ωB97X-D3(BJ) gives gaseous TaCl4(hfac)⁺ (doublet, cation of: tetrachloro(hexafluoroacetylacetonato)tantalum) a net Hirshfeld charge on the Ta atom of 0.62 e, a lowest Cl Hirshfeld atomic charge of -0.10 e, a max. Hirshfeld charge on one Cl atom of 0.01 e, a Hirshfeld fragment charge of the 1,1,1,5,5,5-hexafluoropentane-2,4-dionato ligand of 0.55 e, a spin population (Hirshfeld) of the tantalum atom of 0.00 and a lowest Hirshfeld spin population on a single Cl atom of 0.00. ωB97X-D3(BJ) gives gaseous TaO(OH)(OtBu)2 (name: bis(tert-butoxo)(hydroxo)oxotantalum) a net Hirshfeld charge on the Ta atom of 0.85 e, a Hirshfeld atomic charge of the terminal O on the Ta centre of -0.44 e, a Hirshfeld charge of the hydroxo ligand of -0.17 e and a Hirshfeld charge on each tert-butoxo ligand of -0.12 e.